{"compound": "P3Sc7", "space_group": "P63mc", "method": "r2SCAN", "formation energy per atom [eV atom⁻¹]": -1.06}
{"compound": "anti-La2O3-type Mg3N2", "method": "r2SCAN", "cell volume per atom [Å³ per atom]": 11.5}
{"compound": "MgPdSb", "space_group": "P63mc", "method": "r2SCAN", "cell volume per atom [Å³ per atom]": 20.7}
{"compound": "PbMnTeI2", "space_group": "P3m1", "method": "r2SCAN+rVV10", "vertical energy spacing from the valence band edge to the next band below [eV]": 0.35, "smallest splitting between the lowest and next conduction bands near the conduction band minimum [eV]": 0.42, "minimum splitting between the top two valence bands near the VBM [eV]": 0.22}
{"compound": "Be2Br6Sr", "space_group": "C2/m", "method": "rev-vdW-DF2", "calculated density [g/cm3]": 3.85, "decomposition energy (negative if stable) [meV per atom]": 40}
{"compound": "BeO4SiSr", "space_group": "I-4", "method": "HSE06", "computed band-gap energy [eV]": 6.95}
{"compound": "B4Li5Tl", "space_group": "P-3m1", "method": "r2SCAN", "net magnetic moment μ [μB per atom]": 0.00}
{"compound": "Ho9Ti6TaO28", "space_group": "P1", "method": "r2SCAN", "formation energy per atom [eV atom⁻¹]": -3.68}